DFT results

| Compound | Functional | Remark | Result |
|---|---|---|---|
| NaBr(110) deposited on CdSnAs2(110), coincidence cell 2 | r²SCAN+rVV10 | - | work of separation 0.559 J/m²; shortest distance across 2.84 Å; interface dipole -0.861 eV |
| Sc2C(01-11) deposited on NiSi(011) | r²SCAN+rVV10 | - | work of separation 2.99 J/m²; shortest distance across 1.87 Å; contact potential -1.60 eV |
| VN(100) deposited on TiN(100) | r²SCAN+rVV10 | - | work of separation 3.63 J/m²; shortest distance across 2.05 Å; contact potential 0.856 eV |
| P-31m BaSb2O6(10-11) on Cmcm Ta3N5(001) | r²SCAN+rVV10 | - | work of separation 2.19 J/m²; shortest distance across 2.00 Å; interface dipole 0.639 eV |
| Co2Si(001) deposited on AlSb(110) | r²SCAN+rVV10 | this method failed a lab check: work of separation | work of separation 2.44 J/m² |
| Pnma Mg2SiO4(100) on Pna21 MgSiN2(120) | r²SCAN+rVV10 | - | work of separation 2.29 J/m²; shortest distance across 1.77 Å; interface dipole -1.42 eV |
| P4/nmm WO3(001) on P21/c La2Si2O7(011) | r²SCAN+rVV10 | - | work of separation 0.438 J/m²; shortest distance across 2.50 Å; interface dipole 2.06 eV |
| P63/mmc Ti3AlC2(0001) on Pna21 ZnSiN2(010) | r²SCAN+rVV10 | this method failed a lab check: work of separation | work of separation 3.78 J/m² |